First-principles data

Crystal & Symmetry & Theory & Formation energy per atom [eV atom⁻¹] \\
\hline
NiMn$_3$Cm$_4$O$_{12}$ & P$\bar{1}$, No. 2 & r2SCAN+U & -2.8 \\
Fe$_4$Co$_8$GaSi$_3$ & R$\bar{3}$m, No. 166 & r2SCAN meta-GGA & -0.4 \\
Nb$_4$CrSi$_3$ & I4/mcm, No. 140 & r2SCAN meta-GGA & -0.6 \\
Ta$_3$NbFe$_2$ & P4/mmm, No. 123 & r2SCAN meta-GGA & 0.0 \\
Y$_3$AsSe$_2$ & Immm, No. 71 & r2SCAN meta-GGA & -2.0 \\
Sc$_4$Pd$_3$Zn$_2$ & C2/m, No. 12 & r2SCAN meta-GGA & -0.7 \\
Zn2SiTe4 & P-42m & r2SCAN+rVV10 & -0.2 \\
C$_{11}$H$_{12}$ClNO$_3$ & P$\bar{1}$, No. 2 & r2SCAN+rVV10 & -0.2 \\
Y$_4$Cu$_3$In & Pmm2, No. 25 & r2SCAN meta-GGA & -0.3 \\
zircon-type PaSiO$_4$ & - & r2SCAN meta-GGA & -3.4 \\
Rb$_2$CuFe(CN)$_6$ & I4/mmm, No. 139 & r2SCAN meta-GGA & -0.1 \\
V$_5$W$_4$ & P$\bar{3}$m1, No. 164 & r2SCAN meta-GGA & -0.1 \\
YCuSnSeS$_2$ & Cmcm, No. 63 & r2SCAN meta-GGA & -1.1 \\
Sc$_4$SnC$_2$Bi & P$\bar{6}$m2, No. 187 & r2SCAN meta-GGA & -0.8 \\
YSb3Se6 & P21/m & r2SCAN+rVV10 & -0.8 \\
ZrTi2Mn9 & C2/m & r2SCAN meta-GGA & 0.0 \\